Simulation summary

We ran r2SCAN+rVV10 on Zn₂ScAlSe₅(101̄1) surface in R3m and found that its γ_surf is 0.37 J/m^2.
When the (001) surface of Mn2FeS3 in I4/mmm is calculated with r2SCAN, the γ_surf is 0.42 J/m^2.
We ran r2SCAN on Fe₈Si(112̄6) surface in R3̄ and found that its γ_surf is 2.58 J/m^2.
When the (110) surface of Ta3Ni4Sn4 in I-42m (no spin) is calculated with r2SCAN, the γ_surf is 1.91 J/m^2.
We ran r2SCAN on CrTh₂N₄(103) surface in I4/mmm and found that its γ_surf is 1.45 J/m^2.
When the (211) surface of In2SnTe in I-42d is calculated with r2SCAN+rVV10, the γ_surf is 0.51 J/m^2.
We ran r2SCAN on SrYMgZr₂N₅(112̄0) surface in R3m and found that its γ_surf is 1.92 J/m^2.
We ran r2SCAN on the (21-31) surface of YFe3Co2 in P6/mmm and found that its γ_surf is 2.10 J/m^2.
When FeCuGa(0001) surface in P6₃/mmc is calculated with r2SCAN, the γ_surf is 1.59 J/m^2.
We ran r2SCAN on BaTcO₃(310) surface in Pm3̄m and found that its γ_surf is 1.51 J/m^2.
We ran r2SCAN+rVV10 on PbPo(100) surface in Fm3̄m and found that its γ_surf is 0.33 J/m^2.
We ran r2SCAN on Ga₈BiAs₆N(210) surface in F4̄3m and found that its γ_surf is 0.60 J/m^2.
We ran r2SCAN on ZnAl₂S₄(011̄) surface in P1 and found that its γ_surf is 0.15 J/m^2.
When K₃TlSc₂S₆(110) surface in C2/m is calculated with r2SCAN, the γ_surf is 0.44 J/m^2.
We ran r2SCAN+rVV10 on TaNi₂Te₂(001) surface in Pnma (spin polarization neglected) and found that its γ_surf is 0.19 J/m^2.
We ran r2SCAN on CeBi₃Ir₄O₁₄(101̄7) surface in R3̄m and found that its γ_surf is 1.23 J/m^2.